DFT results

amorphous InGaZnO4 of low density (4.75 g/cm³), O atom (bonded to 3 In and 1 Ga; to 2 In and 1 Ga without the defect; 3.49 Å from the defect) at interstitial H (charge +1; as a hydroxyl; nearest metals Zn at 2.4 Å, Ga at 2.5 Å, Ga at 2.6 Å, In at 2.8 Å and In at 3.0 Å) by r²SCAN (remark: such values missed their lab check; a learned potential made the glass; includes a lasting rearrangement of the glass) => oxygen-17 quadrupolar coupling C_Q -3.16 MHz, electric-field-gradient (EFG) asymmetry η 0.86